{"compound": "N on O's site in amorphous InGaZnO4 of low density (4.75 g/cm³)", "method": "HISS", "remark": "a learned potential made the glass; not checked against measurements, and a related check on crystals missed", "standard deviation of the ε(+1/-1) transition level across defect sites [eV]": 0.21, "standard deviation over sites of the (+1/-1) transition level above the valence band maximum [eV]": 0.30}